Computed values

Formula	Symmetry	Functional	Harmonic mean of the directional hole effective masses [mₑ]
monoclinic Tl4ZrSe4	C2/m, no. 12	r2SCAN+rVV10	0.370